Formula & Space group & Functional & Result \\
\hline
Cu$_2$HfGa & #194 & DFT (r2SCAN) & Cu 3d partial density of states at the Fermi level per eV per Cu atom 0.11; Hf 5d partial density of states at the Fermi level per eV per Hf atom 0.78; Ga 4s partial density of states at the Fermi level per eV per Ga atom 0.012; Ga 4p partial density of states at the Fermi level per eV per Ga atom 0.37 \\
V$_4$ZnGa$_3$ & #53 & DFT (r2SCAN) & V 3d partial density of states at the Fermi level per eV per V atom 0.84; Zn 3d partial density of states at the Fermi level per eV per Zn atom 0.018; Ga 4s partial density of states at the Fermi level per eV per Ga atom 0.013; Ga 4p partial density of states at the Fermi level per eV per Ga atom 0.13 \\
Ba3In3Ga8 & Immm & DFT (r2SCAN) & Ba 5d partial density of states at the Fermi level per eV per Ba atom 0.36; In 5s partial density of states at the Fermi level per eV per In atom 0.12; In 5p partial density of states at the Fermi level per eV per In atom 0.29; Ga 4s partial density of states at the Fermi level per eV per Ga atom 0.057; Ga 4p partial density of states at the Fermi level per eV per Ga atom 0.25 \\
Cu$_6$InAl$_6$ & #71 & DFT (r2SCAN) & Cu 3d partial density of states at the Fermi level per eV per Cu atom 0.10; In 5s partial density of states at the Fermi level per eV per In atom 0.33; In 5p partial density of states at the Fermi level per eV per In atom 0.12; Al 3p partial density of states at the Fermi level per eV per Al atom 0.34 \\